DFT results

Zn$_{0.67}$Mg$_{0.33}$O in the NaCl (B1) structure containing 16.7% strontium on the metal sites, relaxed lattice parameters and positions (zero stress), one Zn$_{24}$Mg$_{16}$Sr$_8$O$_{48}$ SQS, no configurational averaging by HSE06 on r2SCAN+rVV10 geometries (remark: the same calculation in r2SCAN+rVV10 missed its lab check) -> energy difference from the wurtzite phase, E − E$_{wurtzite}$ 117.1 meV per formula unit
monoclinic HfO$_2$(-111) fluorinated to 18.3 F atoms/nm², surface Hf atom (bonded to 5 F and 2 O, and to Cl of the adsorbate; 1.0 Å below the adsorbate-free surface's top heavy atom) beside intact adsorbed TaCl5, θ = 0.76 nm⁻² by r2SCAN ΔSCF on r2SCAN+rVV10 geometries (remark: its lab check passed, but had no case like this; the surface is metastable, as it has a lower form; partly dissociated, with a bond stretched by over 18%; a bond of the surface opens; less sure, as electrons probably drifted into a level that the hole pulls down; less sure for a transition metal in a compound) -> binding energy offset of the hafnium 4f7/2 photoemission peak from the substrate's own peak 1.93 eV, final-state (screening) contribution to the Hf 4f7/2 binding energy shift from the substrate line 0.26 eV
non-crystalline In-Zn oxide of metal composition In:Zn = 1:3, Zn atom (bonded to 4 O; 3.09 Å from the defect) at an O vacancy with one H 4.1 Å away (charge -1; as H on metal; the missing O was bonded to 1 In and 3 Zn; the metals nearest to the vacant site are In at 1.4 Å, Zn at 1.8 Å, Zn at 2.1 Å, Zn at 2.7 Å and Zn at 3.3 Å) by DFT (r2SCAN) (remark: not checked against measurements; a learned potential made the glass; it may ionize in a larger cell; metals trap two of the electrons, and in HSE06 such forms are almost never as stable as charge +1; without the cell's charged background, about 0.2 eV higher per unit of positive charge; with the core hole its sign may differ) -> initial-state zinc 1s core-electron binding energy minus its mean value in the film without defects -0.40 eV, initial-state Zn 1s core-level shift (CLS) from the same atom's binding energy in the pristine structure -0.34 eV
α-cristobalite SiO2(101) with 4.9 single silanols per nm², band of the O-H stretch of OH bonded to Si (one mode per cell) at the reacting site before the step O-MoOCl3* + NH3 → O-MoOCl2(NH2)* + HCl (earlier: MoOCl4 binds at O-H and loses Cl as HCl), 1.6 nm² cell by rev-vdW-DF2 (remark: such values missed their lab check in r2SCAN+rVV10) -> harmonic frequency ω 3677 cm^-1